Calculated properties

Cd$_{2}$SnSe$_{2}$Te (space group Imm2) was studied in r²SCAN+rVV10, where its density of states within about 0.2 eV of the Fermi level equals 0.181 states/eV per atom.
Ta$_{4}$B$_{3}$ (space group R3m) was studied in DFT (PBEsol), where its density of states within about 0.2 eV of the Fermi level equals 0.498 states/eV per atom.
Within r2SCAN meta-GGA, NaEuHfWO$_{6}$ (space group F-43m) (remark: doubtful) is found to have a density of states within about 0.2 eV of the Fermi level of 0.257 states/eV per atom and a spin polarisation near the Fermi level of 14.87 %.
ordered W$_{0.5}$Mo$_{0.5}$ (space group R3) (biaxially strained by -3.6% in the (10-10) plane) was studied in LAK, where its density of states within about 0.2 eV of the Fermi level equals 0.424 states/eV per atom.
Within r²SCAN+D3(BJ), ZrTaSnSe$_{6}$ (space group P3m1) ([11-20] axis strained by +1%, remaining dimensions unchanged) is found to have a density of states within about 0.2 eV of the Fermi level of 0.295 states/eV per atom, an energy relative to the unstrained cell of 0.887 meV/atom and a uniaxial stress, positive in tension of 1.193 GPa.
Within PW91, Be$_{5}$Hf (space group P6/mmm) is found to have a density of states within about 0.2 eV of the Fermi level of 0.231 states/eV per atom.
Y$_{2}$Ni$_{2}$O$_{3}$S$_{3}$ (space group P-4m2) was studied in rSCAN, where its density of states within about 0.2 eV of the Fermi level equals 0.276 states/eV per atom.
Within PW91, L12 Pd$_{3}$Au (biaxially strained by -1% in the (110) plane) is found to have a density of states within about 0.2 eV of the Fermi level of 1.309 states/eV per atom.
ordered NiSn$_{0.75}$Si$_{0.25}$ (space group Pm) (+3% (010) biaxial strain, out-of-plane dimension fixed) was studied in WC, where its density of states within about 0.2 eV of the Fermi level equals 0.357 states/eV per atom.
Within PBE+D3(BJ), Hg$_{3}$Sb (space group Pmmm) is found to have a density of states within about 0.2 eV of the Fermi level of 0.426 states/eV per atom and a mean Fermi velocity of 9.110 10⁵ m/s.
Within DFT (PBE), LaNi$_{4}$Cu (space group P-6m2) is found to have a density of states within about 0.2 eV of the Fermi level of 1.028 states/eV per atom and a spin polarisation near the Fermi level of -34.08 %.
Within DFT (PBEsol), MnFeCo$_{6}$ (space group P4/mmm) (biaxially strained by +0.8% in the (110) plane) (remark: doubtful) is found to have a density of states within about 0.2 eV of the Fermi level of 1.230 states/eV per atom, a spin polarisation near the Fermi level of -51.19 %, a largest spin moment on one atom of 2.559 μB, an energy relative to the unstrained cell of 1.852 meV/atom and a mean in-plane stress, positive in tension of 3.575 GPa.
Pd$_{3}$HgC (space group Pm-3m) was studied in PW91, where its density of states within about 0.2 eV of the Fermi level equals 0.710 states/eV per atom.
ScGa$_{3}$B$_{3}$ (space group R3m) was studied in DFT (PBEsol), where its density of states within about 0.2 eV of the Fermi level equals 0.354 states/eV per atom.
Within r2SCAN meta-GGA, SrPb$_{3}$ (space group Pm-3m) (remark: doubtful) is found to have a density of states within about 0.2 eV of the Fermi level of 0.467 states/eV per atom and a mean Fermi velocity of 4.693 10⁵ m/s.
Within revPBE, Ti$_{3}$HfCN$_{3}$ (space group R3m) (biaxially strained by +2% in the (0001) plane) is found to have a density of states within about 0.2 eV of the Fermi level of 0.369 states/eV per atom.
Within DFT (PBEsol), orthorhombic nickel germanide is found to have a density of states within about 0.2 eV of the Fermi level of 0.298 states/eV per atom.
CdCrSe2 (space group R3m) (-1% uniaxial strain along [11-20]) was studied in DFT (PBEsol), where its density of states within about 0.2 eV of the Fermi level equals 0.514 states/eV per atom, its mean Fermi velocity equals 2.974 10⁵ m/s, its spin polarisation near the Fermi level equals 100 %, its largest spin moment on one atom equals 3.578 μB, its energy relative to the unstrained cell equals 0.176 meV/atom and its uniaxial stress, positive in tension equals -0.269 GPa.
Within r2SCAN meta-GGA, ZrN (zirconium mononitride) (space group P6$_{3}$/mmc) is found to have a density of states within about 0.2 eV of the Fermi level of 0.290 states/eV per atom.
Within RPBE, Zr$_{2}$CN (space group R-3m) (+1% (0001) biaxial strain, out-of-plane dimension fixed) is found to have a density of states within about 0.2 eV of the Fermi level of 0.267 states/eV per atom, a mean Fermi velocity of 7.846 10⁵ m/s, an energy relative to the unstrained cell of 4.507 meV/atom and a mean in-plane stress, positive in tension of 5.407 GPa.
HfZrTiN$_{3}$ (space group Imm2) (uniaxial strain ∥ [100]: -1.5%) was studied in DFT (PBEsol), where its density of states within about 0.2 eV of the Fermi level equals 0.372 states/eV per atom, its energy relative to the unstrained cell equals 3.118 meV/atom and its uniaxial stress, positive in tension equals -5.893 GPa.
Within DFT (PBE), CdInTeSe (space group P4/mmm) ([110] axis strained by +4.5%, remaining dimensions unchanged) is found to have a density of states within about 0.2 eV of the Fermi level of 0.239 states/eV per atom and a mean Fermi velocity of 10.71 10⁵ m/s.
An ultrathin sheet of HfVSSe$_{3}$ was studied in DFT-LDA, where its density of states within about 0.2 eV of the Fermi level equals 0.552 states/eV per atom, its spin polarisation near the Fermi level equals 75.63 % and its largest spin moment on one atom equals 1.105 μB.
Zr2Pd3AlCl2 (space group I-4m2) (at 1 GPa) was studied in r²SCAN+D3(BJ)-ATM, where its density of states within about 0.2 eV of the Fermi level equals 0.466 states/eV per atom.
ordered In$_{0.5}$Ga$_{0.5}$Te (space group R-3m) was studied in DFT-LDA, where its density of states within about 0.2 eV of the Fermi level equals 0.403 states/eV per atom and its mean Fermi velocity equals 9.638 10⁵ m/s.
Within PW91, VAl (space group P-6m2) is found to have a density of states within about 0.2 eV of the Fermi level of 0.713 states/eV per atom and a mean Fermi velocity of 3.539 10⁵ m/s.
Within DFT-LDA, an ultrathin sheet of WReS$_{4}$ is found to have a density of states within about 0.2 eV of the Fermi level of 0.538 states/eV per atom.
BaPbO$_{3}$ (barium plumbate) (space group Pm-3m) (in the unit cell of BaMoO$_{3}$) was studied in DFT (PBE) (remark: doubtful), where its density of states within about 0.2 eV of the Fermi level equals 0.030 states/eV per atom.
BaCdSn$_{2}$ (space group Amm2) was studied in DFT-LDA, where its density of states within about 0.2 eV of the Fermi level equals 0.445 states/eV per atom and its mean Fermi velocity equals 5.994 10⁵ m/s.
Within DFT-LDA, CaPd$_{2}$P$_{2}$ (space group I4/mmm) is found to have a density of states within about 0.2 eV of the Fermi level of 0.381 states/eV per atom.
Within DFT (PBE), Co$_{2}$CuAl$_{3}$ (space group C2/m) (biaxially strained by -2.4% in the (001) plane) is found to have a density of states within about 0.2 eV of the Fermi level of 0.606 states/eV per atom, a spin polarisation near the Fermi level of -25.18 %, a largest spin moment on one atom of 0.542 μB, an energy relative to the unstrained cell of 12.53 meV/atom and a mean in-plane stress, positive in tension of -6.612 GPa.
PtSTe (space group P3m1) was studied in r²SCAN+rVV10, where its density of states within about 0.2 eV of the Fermi level equals 0.351 states/eV per atom.